DFT results

1. a-In-Zn-O (cation ratio In:Zn = 2:1), O atom (bonded to 3 In and 1 Zn; 3.01 Å from the defect) at an O vacancy (charge +2; the missing O was bonded to 3 In and 1 Zn; nearest metals Zn at 2.0 Å, In at 2.4 Å, In at 2.5 Å, In at 2.6 Å and In at 3.3 Å): r2SCAN meta-GGA (remark: such values missed their lab check; a learned potential made the glass) ¹⁷O QCC (C_Q) -3.52 MHz, quadrupolar asymmetry 0.71
2. cubic Ag (Fm-3m), substitutional In-Ni pair (both on Ag sites), 108-site supercell: PBEsol on rescaled r2SCAN geometries (remark: the same calculation in r2SCAN missed its lab check on indium's pairs in Cu and Ag) binding energy (most stable structure identified, positive for attraction and negative for repulsion) 0.097 eV
3. a-Ga-Zn-O (cation ratio Ga:Zn = 1:5), O atom (bonded to 4 Zn; 3.58 Å from the defect) at interstitial H (charge +1; as a hydroxyl; nearest metals Zn at 2.5 Å, Zn at 2.5 Å, Ga at 2.7 Å, Zn at 2.9 Å and Zn at 3.3 Å): r2SCAN meta-GGA (remark: not checked against measurements; a learned potential made the glass; without the cell's charged background, about 0.2 eV higher per unit of positive charge; with the core hole its sign may differ) initial-state contribution to the O 1s binding energy shift from the average over O atoms in the defect-free film 0.29 eV, initial-state O 1s core-level shift (CLS) from the same atom's binding energy in the pristine structure 0.01 eV
4. the reaction Rh(hfac)(CO)2* → Rh(CF3C(O)CC(CF3)O)(CO)2* + H* on Rh(211) precovered with 5.6 CH3 per nm², 1.78 nm² cell, hfac: hexafluoroacetylacetonate: RPBE//rev-vdW-DF2 (remark: the reactant is unbound in this method, so this means little) E$_{a}$ from the adsorbed reactant 1.57 eV
5. NH$_{2}$O⁻-induced Si–Si cleavage of SiH$_{2}$(OH)-SiH$_{3}$ in water (cluster model for Si), 3 further explicit waters, etchant at 1 mol/L, associative path: LC-ωPBE-D3(BJ)/SMD//B3LYP-D4 (remark: this method missed its lab check; the change with temperature is unreliable) decadic logarithm of the Eyring–Polanyi rate per bond in s⁻¹ at 80 °C with etchant at 1 mol dm⁻³ 6.3
6. monoclinic HfO$_{2}$, pair made of a tungsten-for-hafnium substitution and a barium-for-hafnium substitution, charge -2, spin 1, about C1 symmetry, nucleus: Hf with 7 O at 2.06 to 2.27 Å, 3.41 Å from the atom with the most spin: DD-PBE0 on HSE06 geometries (remark: hardly checked against measurements for such a metal; the isotropic part lacks core polarization) isotropic hyperfine coupling constant of ¹⁷⁷Hf 5.40 MHz, dipolar ¹⁷⁷Hf hyperfine coupling constant T (A∥ = a$_{iso}$ + 2T) -0.19 MHz
7. 4H-SiC, pair made of a sulfur-for-carbon substitution and a magnesium-for-silicon substitution, 4H polytype, charge +1, spin 1/2, on the quasi-cubic site of C and the quasi-cubic site of Si, about C1 symmetry, nucleus: S with 3 Si at 2.16 to 2.17 Å and 1 Mg at 2.36 Å, part of the defect, 3.29 Å from the atom with the most spin: PBEsol on HSE06 geometries ³³S NQCC 11.8 MHz, integrated spin magnetization in the atom's Voronoi volume 0.006 electrons
8. α-quartz GeO$_{2}$, pair made of a vacancy on the oxygen sublattice and an aluminum-for-germanium substitution, charge 0, spin 1/2, about C1 symmetry, nucleus: Ge with 3 O at 1.76 to 1.78 Å, with the most spin: PBEsol on HSE06 geometries (remark: the isotropic part lacks core polarization) isotropic ⁷³Ge hyperfine constant -597 MHz, ⁷³Ge axial hyperfine parameter b (defined by A∥ = a + 2b) -19.4 MHz
9. near-interface O vacancy with both H and F added, for a-Al$_{2}$O$_{3}$ on a-SiO$_{2}$, 1.2 Å into the amorphous Al2O3 from interface 1: TASK (remark: one site in one model; includes a wider rearrangement of the stack; the same calculation in HSE06 missed its lab check) (+2/0) charge transition level above the VBM of amorphous Al$_{2}$O$_{3}$ 1.43 eV
10. InAs(110) surface without adsorbates, reaction AlMe3 → AlMe2* + Me* (dissociative adsorption), 1.57 nm² cell: r2SCAN+rVV10 (remark: not checked against measurements) binding energy before reaction (negative if bound) -1.26 eV, E(product) − E(separated reactants) -1.06 eV, energy of reaction from isolated reactants to product, at the best site identified -1.11 eV
11. rutile TiO$_{2}$, vanadium-for-titanium substitution, charge 0, spin 1/2, about C2v symmetry, nucleus: O with 3 Ti at 1.91 to 2.02 Å, 4.62 Å from the atom with the most spin, mean of 4 alike: r2SCAN on HSE06 geometries (remark: its structure isn't quite that of the measured centre) ¹⁷O quadrupole coupling constant 1.31 MHz, integrated spin magnetization in the atom's Voronoi volume 0.000 electrons
12. γ-InSe (R3m) with As on 3.12% of the Se sites (5.3×10²⁰ cm⁻³), bulk layered crystal, periodic array of neutral dopants, site beside 3 In (in its layer's lower half, along z), at the undoped r2SCAN+rVV10 lattice, site symmetry 3m, no spin-orbit coupling: LAK on r2SCAN+rVV10 geometries (remark: not checked against measurements; another form is close in energy, and other methods may prefer it; the mass is rough, as the band is strongly mixed) folding-corrected band slope dE/dk at the Fermi surface relative to the undoped band's 0.97
13. vitreous Ta$_{3}$N$_{5}$, reaction Ta-N + NH3 → Ta-NH2 + H-N of one molecule with one Ta-N bond, at one 1.97 Å bond picked for a low transition state, with the attacked Ta bonded to 5 N, and the leaving N to 3 Ta at angles of 100° and 135° to the bond: r2SCAN+rVV10 (remark: a learned potential made the glass; other bonds change too; the attacked bond doesn't fully break) ΔZPE‡ relative to the separated gas molecule and glass host -0.01 eV, zero-point contribution to the energy of reaction (referenced to the isolated molecule and pristine glass) 0.14 eV
14. the reaction HCOOH* → COOH* + H* on Ru(0001) precovered with 1.3 chd per nm², 1.59 nm² cell, chd: 1,3-cyclohexadiene: harmonic transition-state theory on optB88-vdW//rev-vdW-DF2 (remark: the same calculation in rev-vdW-DF2 missed its lab check on clean surfaces' barriers; the search may have missed a lower arrangement of the layer; any barrier to entering the layer is left out) base-10 logarithm of the reaction probability per incident gas molecule at 300 °C, if not blocked by the layer 0.0
15. amorphous In-Ga oxide (In:Ga = 1:2), O atom (neighbours In at 2.10 Å (which has 5 O), In at 2.15 Å (5 O), In at 2.16 Å (6 O); 2.56 Å from the defect) at interstitial H (charge -1; as H on metal; nearest metals In at 1.8 Å, Ga at 2.3 Å, Ga at 2.5 Å, In at 3.0 Å and In at 3.1 Å): r2SCAN ΔSCF (remark: not checked against measurements; a learned potential made the glass; usually not the lowest form at this charge; without the cell's charged background, about 0.2 eV higher per unit of positive charge) XPS chemical shift ΔE$_{b}$ of the O 1s level relative to its mean in the defect-free film -1.21 eV
16. β-Si$_{3}$N$_{4}$ (0001) covered by 6.0 F and 6.0 NH per square nanometre, surface Si atom (bonded to 3 N, and to C of the adsorbate; 1.2 Å below the adsorbate-free surface's top heavy atom) beside reacted AlEt3 (split into C4H10AlF (with F from the slab, on F) and C2H5 (on Si)), coverage 0.67 per nm²: r2SCAN+rVV10 (remark: other products may be lower) shortest Si–N bond length 1.72 Å, largest bond length d(Si–N) 1.75 Å, d(Si–C_ads) 1.86 Å